Within PBE, Zr$_{3}$N$_{2}$ (space group R$\bar{3}$c) is found to have a DOS near E$_{F}$ (about ±0.2 eV) of 0.411 states/eV per atom.